Simulation summary

Compound	Symmetry	Theory	Surface energy σ [J m-2]
hexagonal U-Ti compound UTi (101̄4)	P6/mmm	r²SCAN	1.97